Simulation summary

PdSe6I2 in P-1, No. 2, 2D sheet, 2 layers by r²SCAN+D3(BJ) => calculated E_gap 0.98 eV
BePbSb2 in I-42d by HSEsol => calculated E_gap 0.00 eV
(1 0 1) CaCo2Sn2 surface in I4/mmm, No. 139, 11.7 Å film by DFT (PBEsol) => calculated E_gap 0.00 eV
(1 0 0) Ti8Si surface in I4/mmm, No. 139, 12.9 Å film by hybrid DFT (HSE06) => calculated E_gap 0.00 eV
Hf4ZrSe8Te2 in Cm, No. 8, 2D sheet, 1 layer by HSE03 => calculated E_gap 0.37 eV
(1 1 0) HfTiMoNi surface in F-43m, No. 216, 4.4 Å film by HISS => calculated E_gap 0.00 eV
(1 0 0) Ir3RhAl4 surface in I4/mmm, No. 139, 10.6 Å film by DFT (PBEsol) => calculated E_gap 0.00 eV
Sn2SSe in Pmc21, sheet, 3 layers by HSE06@PBE => calculated E_gap 1.08 eV
Pt2Pd4In in C2/m, (110) surface, 10.7 Å film by r²SCAN+SOC => calculated E_gap 0.00 eV
(1 1 0) La3AuZn2 surface in P4/mmm, No. 123, 7.9 Å film by hybrid DFT (HSE06) => calculated E_gap 0.00 eV
(1 0 0) GaMoO4F surface in P4/nmm, No. 129, 10.2 Å film by hybrid DFT (HSE06) => calculated E_gap 4.58 eV
(0 0 1) Nb6Mo5Ge surface in Immm, No. 71, 6.8 Å film by hybrid DFT (HSE06) => calculated E_gap 0.00 eV
In2ScAgPd2 in I4mm, No. 107 by DFT (r2SCAN) => calculated E_gap 0.00 eV
V5Al4 in I4/mmm, No. 139 by hybrid DFT (HSE06) => calculated E_gap 0.00 eV
(0 1 0) La2Fe2Al2C surface in C2/m, No. 12, 6.3 Å film by hybrid DFT (HSE06) => calculated E_gap 0.00 eV
(11-20) CaLaRh4In2 surface in P-6m2, No. 187, 4.5 Å film by optB88-vdW => calculated E_gap 0.00 eV
CaLa4Ag5 in P4/mmm by HISS => calculated E_gap 0.00 eV
(0 1 0) α-RhBi2 surface, 3.4 Å film by hybrid DFT (HSE06) => calculated E_gap 0.00 eV; vs experiment: bulk RhBi2 (phase not stated): band gap = 0 eV (a metal, no gap)
Ba6MoWO12 in R-3, No. 148 by WC => calculated E_gap 2.59 eV
WReSe4 in Pmmn, No. 59, 2D sheet, 2 layers by rVV10 => calculated E_gap 0.00 eV
(0001) K4PdAs2 surface in R-3m, No. 166, 9.2 Å film by DFT (PBEsol) => calculated E_gap 0.00 eV
Sr2Mg6Zn3 in P-62m, No. 189 by HSE12s => calculated E_gap 0.00 eV
RbCuO2 in P2_1/m, No. 11 by hybrid DFT (HSE06) (remark: doubtful: two programs disagree under PBEsol) => calculated E_gap 3.01 eV
Cs2TlSb in Imm2, No. 44 by DFT (r2SCAN) => calculated E_gap 0.30 eV
LaAc in P4/mmm, No. 123 by LAK => calculated E_gap 0.00 eV
NaIBr2 in P63/mmc, (11-20) surface, 11.5 Å film by hybrid DFT (HSE06) => calculated E_gap 2.50 eV
(11-20) TlCdSbCl6 surface in P312, No. 149, 3.4 Å film by DFT (r2SCAN) => calculated E_gap 2.61 eV
Pd2InAl, (110) film, about 9 Å thick, with Hf for the outermost Al by hybrid DFT (HSE06) => calculated E_gap 0.00 eV
ScPt2Zn in P4/mmm, (110) surface, 9.3 Å film by DFT (PBEsol) => calculated E_gap 0.00 eV
(0 1 0) NbPtSi surface in Pnma, No. 62, 9.5 Å film by BEEF-vdW => calculated E_gap 0.00 eV
ScCoPdAl in F-43m, No. 216 by mBEEF => calculated E_gap 0.00 eV
(1 1 0) Sc3Co2Pd surface in P4/mmm, No. 123, 4.4 Å film by BEEF-vdW => calculated E_gap 0.00 eV